Simulation summary

monoclinic Zr4AsSeS4 (Cm) | HSE12s | near-Fermi-level density of states (DOS, window half-width ≈ 0.4 eV): 0.351 states/eV per atom
trigonal Pd2Te3 (P-3m1) | vdW-DF-C09 | near-Fermi-level density of states (DOS, window half-width ≈ 0.4 eV): 0.520 states/eV per atom
hexagonal HfB2, cadmium-for-hafnium substitution, 1 of 8 replaced | OFR2 | near-Fermi-level density of states (DOS, window half-width ≈ 0.4 eV): 0.126 states/eV per atom
tetragonal Pd3Se (I-4) | HSE06 | near-Fermi-level density of states (DOS, window half-width ≈ 0.4 eV): 0.288 states/eV per atom
monoclinic NiPtTe10 (C2/m) | PBEsol | near-Fermi-level density of states (DOS, window half-width ≈ 0.4 eV): 0.435 states/eV per atom | Hill shear modulus: 22.57 GPa | modulus of elasticity (Hill average): 57.66 GPa | maximum phonon frequency at Γ (simulation cell): 223.3 cm^-1 | mixing enthalpy with respect to P2/m PtTe5 and P2/m NiTe5: 2.651 meV/atom | Poisson's ratio (Hill): 0.277
cubic HfAg3S4 (P-43m), scandium-for-hafnium substitution, 1 of 4 replaced | PBEsol | near-Fermi-level density of states (DOS, window half-width ≈ 0.4 eV): 0.731 states/eV per atom
hexagonal Y2Ni2Te (P-6m2), neutral vacancy on the nickel sublattice (site 1 of 2), periodic cell with 35 atoms | HISS | near-Fermi-level density of states (DOS, window half-width ≈ 0.4 eV): 0.550 states/eV per atom
tetragonal Sc2HfZr5N8 (I4/mmm) | N12 | near-Fermi-level density of states (DOS, window half-width ≈ 0.4 eV): 0.299 states/eV per atom | mixing enthalpy with respect to Pm-3m ScZr3N4 and Pm-3m ScHf3N4: -1.891 meV/atom